{"compound": "L12 Au3Pt", "space_group": "Pm-3m, #221", "method": "CHGNet 0.3.0 (machine-learned potential)", "shear modulus (Hill average) [GPa]": 10.83, "Young's modulus (Hill average) [GPa]": 31.78, "energy of mixing from Pt and Au in the Fm-3m structure [meV/atom]": 30.76, "Poisson's ratio (Hill average)": 0.467, "longitudinal speed of sound in a polycrystal [km/s]": 3.069, "transverse speed of sound in a polycrystal [km/s]": 0.761}
{"compound": "YGe2TaO8", "space_group": "I-4, #82", "method": "SevenNet-0 (machine-learned potential)", "shear modulus (Hill average) [GPa]": 69.69, "Young's modulus (Hill average) [GPa]": 186.7, "elastic constant C11 [GPa]": 344.0, "elastic constant C12 [GPa]": 161.2, "elastic constant C13 [GPa]": 130.3, "elastic constant C33 [GPa]": 247.5}
{"compound": "Ni2FeMn", "space_group": "P4/mmm, #123", "method": "SevenNet-l3i5 (machine-learned potential)", "shear modulus (Hill average) [GPa]": 60.15, "Young's modulus (Hill average) [GPa]": 159.0, "elastic constant C11 [GPa]": 174.8, "elastic constant C12 [GPa]": 112.6, "elastic constant C13 [GPa]": 145.6, "elastic constant C33 [GPa]": 224.7}
{"compound": "Ge5Si7", "space_group": "Cm, #8", "method": "GFN1-xTB (tight binding)", "shear modulus (Hill average) [GPa]": 41.16, "Young's modulus (Hill average) [GPa]": 105.2}
{"compound": "PtSnS2Se2", "space_group": "C2/m, #12", "method": "PET-OMat-S+D3(BJ) (machine-learned potential)", "shear modulus (Hill average) [GPa]": 22.38, "Young's modulus (Hill average) [GPa]": 56.38, "Poisson's ratio (Hill average)": 0.260}
{"compound": "Bi2Sb2Se3Te3", "space_group": "Pm, #6", "method": "PBE+D3(BJ)", "remark": "doubtful", "shear modulus (Hill average) [GPa]": 26.39, "Young's modulus (Hill average) [GPa]": 65.34, "Poisson's ratio (Hill average)": 0.238}
{"compound": "AlGa5P4As2", "space_group": "P3m1, #156", "method": "GFN1-xTB (tight binding)", "shear modulus (Hill average) [GPa]": 34.96, "Young's modulus (Hill average) [GPa]": 89.13, "elastic constant C11 [GPa]": 117.2, "elastic constant C12 [GPa]": 46.48, "elastic constant C13 [GPa]": 31.85, "elastic constant C33 [GPa]": 139.3}
{"compound": "AuPd2Mn3", "space_group": "Cmmm, #65", "method": "MACE-MPA-0 (machine-learned potential)", "remark": "doubtful: it relaxed to a cell whose proportions differ from the given one's by over 8%", "shear modulus (Hill average) [GPa]": 31.14, "Young's modulus (Hill average) [GPa]": 86.78}
{"compound": "CuPt-ordered In0.5Al0.5P", "method": "GFN1-xTB (tight binding)", "shear modulus (Hill average) [GPa]": 28.28, "Young's modulus (Hill average) [GPa]": 74.45, "elastic constant C11 [GPa]": 109.2, "elastic constant C12 [GPa]": 50.98, "elastic constant C13 [GPa]": 42.10, "elastic constant C33 [GPa]": 119.1}
{"compound": "CoAgCu3", "space_group": "Imm2", "method": "EAM (force field)", "remark": "doubtful: it relaxed to a cell whose proportions differ from the given one's by over 8%", "shear modulus (Hill average) [GPa]": 33.12, "Young's modulus (Hill average) [GPa]": 91.33, "Poisson's ratio (Hill average)": 0.379, "longitudinal speed of sound in a polycrystal [km/s]": 4.328, "transverse speed of sound in a polycrystal [km/s]": 1.911, "elastic Debye temperature [K]": 272.5}
{"compound": "ZrHfCo4Ge4", "space_group": "Cmmm, #65", "method": "MACE-MPA-0 (machine-learned potential)", "shear modulus (Hill average) [GPa]": 67.54, "Young's modulus (Hill average) [GPa]": 179.4, "highest zone-centre vibration of the computed cell [cm⁻¹]": 323.9}
{"compound": "Hf4Zr2C5N", "space_group": "C2, #5", "method": "MACE-MPA-0 (machine-learned potential)", "shear modulus (Hill average) [GPa]": 200.8, "Young's modulus (Hill average) [GPa]": 488.0, "highest zone-centre vibration of the computed cell [cm⁻¹]": 673.5, "energy of mixing from ZrHf2N3 and ZrHf2C3 in the Immm structure [meV/atom]": -36.48}
{"compound": "Nb2ZrTiO8", "space_group": "I4/mmm", "method": "MACE-MPA-0 (machine-learned potential)", "shear modulus (Hill average) [GPa]": 68.87, "Young's modulus (Hill average) [GPa]": 189.5, "highest zone-centre vibration of the computed cell [cm⁻¹]": 633.1}
{"compound": "Al3CuPt", "space_group": "P3m1, #156", "method": "PET-MAD-S 1.6 (machine-learned potential)", "shear modulus (Hill average) [GPa]": 81.09, "Young's modulus (Hill average) [GPa]": 200.1, "elastic constant C11 [GPa]": 227.4, "elastic constant C12 [GPa]": 71.47, "elastic constant C13 [GPa]": 56.30, "elastic constant C33 [GPa]": 310.0}
{"compound": "MgZnGeS4", "space_group": "Imma", "method": "MACE-MPA-0 (machine-learned potential)", "shear modulus (Hill average) [GPa]": 19.27, "Young's modulus (Hill average) [GPa]": 52.73, "Poisson's ratio (Hill average)": 0.368, "longitudinal speed of sound in a polycrystal [km/s]": 5.180, "transverse speed of sound in a polycrystal [km/s]": 2.364, "elastic Debye temperature [K]": 292.3}
{"compound": "PdIr4", "space_group": "C2/m, #12", "method": "PET-OMat-S (machine-learned potential)", "shear modulus (Hill average) [GPa]": 158.2, "Young's modulus (Hill average) [GPa]": 400.4, "Poisson's ratio (Hill average)": 0.266, "longitudinal speed of sound in a polycrystal [km/s]": 4.997, "transverse speed of sound in a polycrystal [km/s]": 2.823, "elastic Debye temperature [K]": 382.1}